Calculated properties

## Sc4C3 [I-43d]
r2SCAN+rVV10 results
density ρ: 3.87 g/cm3
E_hull (compound itself excluded from the hull): -57 meV per atom
crystal binding energy relative to isolated atoms: 6.37 eV/atom

## Sm3IrO7 [P212121]
r2SCAN results
elastic shear modulus: 67 GPa
modulus of elasticity in tension: 172 GPa

## monoclinic KFePtO4 [P2/m]
r2SCAN+U results
E_f: -1.38 eV/atom

## monoclinic KCaVO4 [P21/c]
HSE06 results
theoretical energy gap: 5.64 eV

## Cu2Ta4O11 [P21]
r2SCAN+U results
E_f: -2.69 eV/atom

## monoclinic Li2Ag4Te3 [P21/c], (101) facet
r2SCAN+D4 results
remark: perhaps lowered by a distortion
surface energy: 0.57 J m⁻²

## orthorhombic zinc chloride [Ibam], (130) facet
r2SCAN+rVV10 results
remark: perhaps lowered by a distortion
surface energy: 0.10 J m⁻²

## trigonal NdYIn2O6 [P31m], gap: G0W0
the Bethe-Salpeter equation (on r2SCAN's bands, from G0W0's gap) results
remark: 4f levels left out
theoretical energy of the lowest optically active exciton (with E_g from G0W0): 3.94 eV